Simulation summary

MACE-MPA-0 (machine-learned potential) run on orthorhombic Ti4W3Al in No. 47 finished: VRH shear modulus G = 56.07 GPa, E_VRH = 149.4 GPa, ν_VRH = 0.333, polycrystalline longitudinal elastic wave velocity v_l = 4.729 km/s, polycrystalline transverse sound velocity = 2.369 km/s, Debye temperature derived from elastic moduli = 314.0 K
DFT (PBEsol) run on trigonal CsGeSb in No. 156 finished: VRH shear modulus G = 15.36 GPa, E_VRH = 38.97 GPa, elastic constant C11 = 55.03 GPa, elastic constant C12 = 16.50 GPa, elastic constant C13 = 18.27 GPa, elastic constant C33 = 38.84 GPa
MACE-MPA-0 (machine-learned potential) run on cubic Fe3In in No. 221 finished: VRH shear modulus G = 66.96 GPa, E_VRH = 174.8 GPa, elastic constant C11 = 197.6 GPa, elastic constant C12 = 125.1 GPa, elastic constant C44 = 100.9 GPa, ν_VRH = 0.305
SevenNet-0 (machine-learned potential) run on Rh5Zn in P4/mmm finished: VRH shear modulus G = 47.43 GPa, E_VRH = 131.6 GPa, elastic constant C11 = 286.5 GPa, elastic constant C12 = 122.7 GPa, elastic constant C13 = 174.9 GPa, elastic constant C33 = 224.6 GPa
PET-OMAD-S (machine-learned potential) run on Mg2ScWS5O in P1 finished: VRH shear modulus G = 39.32 GPa, E_VRH = 102.4 GPa, maximum phonon frequency at Γ (simulation cell) = 536.7 cm⁻¹, energy relative to the composition-weighted average of Mg2ScWO6 and Mg2ScWS6 in their R3 forms = 36.35 meV/atom, ν_VRH = 0.302, polycrystalline longitudinal elastic wave velocity v_l = 5.745 km/s
PET-MAD-S 1.6 (machine-learned potential) run on HgInPS in R3m finished: VRH shear modulus G = 23.18 GPa, E_VRH = 61.59 GPa, elastic constant C11 = 93.10 GPa, elastic constant C12 = 41.34 GPa, elastic constant C13 = 39.27 GPa, elastic constant C33 = 115.5 GPa
PET-OMat-S (machine-learned potential) run on tetragonal AgAl4Si in No. 123 finished: VRH shear modulus G = 24.78 GPa, E_VRH = 67.19 GPa, elastic constant C11 = 111.7 GPa, elastic constant C12 = 55.39 GPa, elastic constant C13 = 60.60 GPa, elastic constant C33 = 122.8 GPa
PET-OMAD-S (machine-learned potential) run on cubic TaW in No. 227 finished: VRH shear modulus G = 67.26 GPa, E_VRH = 184.2 GPa, elastic constant C11 = 318.6 GPa, elastic constant C12 = 192.2 GPa, elastic constant C44 = 70.08 GPa, ν_VRH = 0.369
PET-OMat-S (machine-learned potential) run on hexagonal BaLa in No. 187 finished: VRH shear modulus G = 6.00 GPa, E_VRH = 15.93 GPa, elastic constant C11 = 23.65 GPa, elastic constant C12 = 15.15 GPa, elastic constant C13 = 7.81 GPa, elastic constant C33 = 28.75 GPa
PET-OMat-S+D3(BJ) (machine-learned potential) run on Cs4BeBi2 in R-3m finished: VRH shear modulus G = 5.16 GPa, E_VRH = 13.20 GPa, elastic constant C11 = 17.15 GPa, elastic constant C12 = 6.67 GPa, elastic constant C13 = 3.82 GPa, elastic constant C33 = 27.55 GPa
SevenNet-0 (machine-learned potential) run on trigonal Hf2CN4 in No. 164 finished: VRH shear modulus G = 32.03 GPa, E_VRH = 90.07 GPa, elastic constant C11 = 214.6 GPa, elastic constant C12 = 117.9 GPa, elastic constant C13 = 120.2 GPa, elastic constant C33 = 318.2 GPa
PET-OMAD-S (machine-learned potential) run on trigonal Ga3As2Sb in No. 156 finished: VRH shear modulus G = 34.01 GPa, E_VRH = 84.94 GPa, elastic constant C11 = 106.8 GPa, elastic constant C12 = 32.96 GPa, elastic constant C13 = 27.75 GPa, elastic constant C33 = 116.9 GPa
DFT (PBEsol) run on trigonal GeSi3 in No. 164 finished: VRH shear modulus G = 58.72 GPa, E_VRH = 144.0 GPa, elastic constant C11 = 176.4 GPa, elastic constant C12 = 50.32 GPa, elastic constant C13 = 33.61 GPa
DFT (PBEsol) run on rhombohedral calcium nitride fluoride (Ca2NF) in No. 166 finished: VRH shear modulus G = 45.81 GPa, E_VRH = 113.7 GPa, elastic constant C11 = 164.0 GPa, elastic constant C12 = 42.91 GPa, elastic constant C13 = 35.68 GPa
DFT (r2SCAN) run on C11b FeAl2 finished: VRH shear modulus G = 132.8 GPa, E_VRH = 314.1 GPa, elastic constant C11 = 306.4 GPa, elastic constant C12 = 90.43 GPa, elastic constant C13 = 114.2 GPa
PET-OMAD-S (machine-learned potential) run on MgCdO2 in R-3m finished: VRH shear modulus G = 71.17 GPa, E_VRH = 183.3 GPa, elastic constant C11 = 248.2 GPa, elastic constant C12 = 87.16 GPa, elastic constant C13 = 89.30 GPa, elastic constant C33 = 271.2 GPa
DFT (PBEsol) run on SrZrN2 in R-3m finished: VRH shear modulus G = 116.9 GPa, E_VRH = 283.0 GPa, elastic constant C11 = 325.2 GPa, elastic constant C12 = 82.68 GPa, elastic constant C13 = 76.49 GPa
PET-MAD-S 1.6 (machine-learned potential) run on monoclinic In5PAs2Sb2 in No. 12 finished: VRH shear modulus G = 28.53 GPa, E_VRH = 73.17 GPa, ν_VRH = 0.282, polycrystalline longitudinal elastic wave velocity v_l = 3.739 km/s, polycrystalline transverse sound velocity = 2.059 km/s, Debye temperature derived from elastic moduli = 234.8 K
PET-MAD-S 1.6 (machine-learned potential) run on tetragonal BeCd3Se4 in No. 121 finished: VRH shear modulus G = 21.56 GPa, E_VRH = 57.16 GPa, elastic constant C11 = 73.19 GPa, elastic constant C12 = 44.88 GPa, elastic constant C13 = 46.22 GPa, elastic constant C33 = 71.68 GPa
DFT (PBEsol) run on monoclinic K4InI3Br2 in No. 12 finished: VRH shear modulus G = 6.62 GPa, E_VRH = 17.20 GPa, maximum phonon frequency at Γ (simulation cell) = 127.0 cm⁻¹, energy relative to the composition-weighted average of K4InBr5 and K4InI5 in their I4/m forms = 7.240 meV/atom, ν_VRH = 0.299, polycrystalline longitudinal elastic wave velocity v_l = 2.599 km/s
PET-OMAD-S (machine-learned potential) run on tetragonal GaAl3Sb4 in No. 115 finished: VRH shear modulus G = 28.44 GPa, E_VRH = 71.10 GPa, elastic constant C11 = 91.16 GPa, elastic constant C12 = 16.15 GPa, elastic constant C13 = 34.63 GPa, elastic constant C33 = 73.61 GPa
EAM (force field) run on MgMoPt6 in P4/mmm finished: VRH shear modulus G = 42.59 GPa, E_VRH = 119.4 GPa, elastic constant C11 = 241.5 GPa, elastic constant C12 = 188.5 GPa, elastic constant C13 = 181.5 GPa, elastic constant C33 = 230.5 GPa
SevenNet-l3i5 (machine-learned potential) run on tetragonal Rb5NaS2Te in No. 123 finished: VRH shear modulus G = 4.78 GPa, E_VRH = 12.90 GPa, elastic constant C11 = 25.63 GPa, elastic constant C12 = 6.48 GPa, elastic constant C13 = 9.92 GPa, elastic constant C33 = 25.46 GPa
PET-MAD-S 1.6 (machine-learned potential) run on rhombohedral Ga7P3As3Sb in No. 160 finished: VRH shear modulus G = 41.74 GPa, E_VRH = 103.5 GPa, elastic constant C11 = 127.5 GPa, elastic constant C12 = 38.58 GPa, elastic constant C13 = 30.76 GPa, elastic constant C33 = 141.3 GPa